First-principles data

[GGA-PBEsol] MoV₂Ti [Fm3̄m]: V/N = 14.2 Å³/atom
[HSE] MoNiO₃ [R3̄], +2% (0001) biaxial strain (remark: doubtful: the cells may be in different spin or electronic states, so their differences needn't come from the stated change): magnetic moment per atom = 0.00 μB per atom
[r²SCAN] CuAg₂W [P4/mmm] (remark: doubtful): N(E) within ~0.2 eV of E_F = 0.558 states/eV per atom, average electron speed at the Fermi level = 4.487 10⁵ m/s, unscreened plasma energy averaged over polarisation directions = 5.837 eV, bare in-plane plasma frequency ω_p,ab = 6.451 eV
[r²SCAN] Rb2V2Br3Cl3 [Pm] (remark: not the ground state): formation energy = -1.83 eV atom⁻¹
[GW (G0W0@HSE06)] Te₂Se [R3m], +2.4% (0001) biaxial strain: computed energy gap = 0.51 eV
[r²SCAN] NiPt₂Fe [P4/mmm], -0.5% (001) biaxial strain: lattice strain perpendicular to the (001) planes = 0.589 %
[rMS-RPBEl] In3Al3N2As4 [P3m1]: V/N = 21.4 Å³/atom
[GGA-PBEsol] Y₂La₃Mg [P4/mmm], +0.75% strain applied along the [110] axis: V/N = 32.0 Å³/atom
[GGA-PBEsol] GaAu₆Hf [P4/mmm]: V/N = 17.4 Å³/atom
[AM05] PdRhAs [F4̄3m]: formation energy = -0.39 eV atom⁻¹
[HSE06+BSE] Fr2CsK3I6 [C2/m]: refractive index n at 589 nm with electron-hole interaction = 1.924
[HISS] orthorhombic TiBaO₃, shear strain of +2.25% between the [001] and [010] directions: computed E_g^dir = 4.848 eV; vs lab value: unstrained TiBaO3 (P4mm): smallest direct gap 3.05 eV (298 K, optical absorption)
[GGA-PBEsol] Hf2TlN [P63/mmc]: V/N = 16.6 Å³/atom
[mBEEF] BiScBa₂O₆ [R3̄], -2% (0001) biaxial strain: strain-induced change in total energy = 10.39 meV/atom, mean in-plane stress σ_∥ (positive = tensile) = -5.511 GPa
[HSE] Sb₄BNAs₄ [I4̄]: computed E_g^dir = 1.021 eV
[r²SCAN] Al₃Cr₈B [P422], using the W₈Al₃B cell parameters (remark: without LO-TO splitting): highest-frequency Γ mode without LO–TO splitting = 557 1/cm
[HSE] K₂SeCl₄ [I4/mmm], using the K₂TeCl₄ cell parameters: average nearest-neighbor distance = 2.707 angstrom, mean bond length between the Se site and its 4 nearest neighbours = 2.447 angstrom
[GGA-PBEsol] La6Sb3Se2S [C2/m], +3% uniaxial strain along [010]: V/N = 30.9 Å³/atom
[PET-MAD-S 1.6 (machine-learned potential)] AgCa₂LiI₆ [R3] (remark: without LO-TO splitting): highest-frequency Γ mode without LO–TO splitting = 209 1/cm
[r²SCAN] Nb3RuCN2 [Imm2]: computed energy gap = 0.00 eV
[HISS] Rb2SiGeH6 [Pm]: V/N = 18.7 Å³/atom
[HSE] In2AlGaN3Sb [Cm]: formation energy = -0.05 eV atom⁻¹
[PET-OMat-S (machine-learned potential)] ZnRu₄La₂Ge₃ [P4̄m2]: V/N = 18.9 Å³/atom
[rVV10] rhombohedral In₂ZnS₄ [R3m], +0.5% (0001) biaxial strain: lowest zone-centre optic mode frequency (negative when imaginary) = 30.87 1/cm
[r2SCAN-L] RhY₂Si₂ [P4/mbm]: formation energy = -0.91 eV atom⁻¹
[rVV10] AlSe2 [C2/m]: V/N = 23.2 Å³/atom
[GGA-PBEsol] Al₃Fe₂Ca [P4/mmm], shear strain of +2.25% between the [110] and [001] directions (remark: doubtful: it relaxed to a cell whose proportions differ from the given one's by over 8%): computed energy gap = 0.00 eV
[GW (G0W0@PBE)] rock-salt BaTe [Fm3̄m], pressure: 0.5 GPa: computed energy gap = 2.44 eV
[AFQMC] BeBa₃N₂S [P4/mmm]: crystal binding energy relative to isolated atoms = 4.257 eV atom⁻¹
[r²SCAN] CsKCd2P2 [P-3m1] (remark: without LO-TO splitting): highest-frequency Γ mode without LO–TO splitting = 270 1/cm
[PBEsol+SOC] GaTi₂N [R3m]: N(E) within ~0.2 eV of E_F = 0.466 states/eV per atom, average electron speed at the Fermi level = 3.348 10⁵ m/s
[HSE] B2 InPd, +2% (111) biaxial strain: lowest zone-centre optic mode frequency (negative when imaginary) = 117.9 1/cm